First-principles data

Formula	Space group	Method	Log moment slope with log volume	Hydrostatic bulk modulus [GPa]
Ti3Pt2Au	P4/mmm	r²SCAN	0.78	186
FeGa4	Im-3m	r²SCAN	1.22	86.8
Sr2Pd7	R-3m	r²SCAN	2.94	108
Ba4MgIn3	P4/mmm	r²SCAN	3.53	22.0
Nb₂MnSi₃	P6₃/mmc, No. 194	r²SCAN	4.59	210
La₂PtAl	Amm2, No. 38	r²SCAN	2.95	63.0
YSc2ZrO	P4/mmm	r²SCAN	3.89	76.9
VTe2	R3m	r2SCAN+rVV10	0.15	26.0
Sc₆CoRh₅	Cmmm, No. 65	r²SCAN	2.04	141
Fe4CoIr5	Pmmm	r²SCAN	0.67	250
YCoAl	Pnma, No. 62	r²SCAN	4.93	82.6
Sc5TiAl3	P63/mcm	r²SCAN	0.84	76.2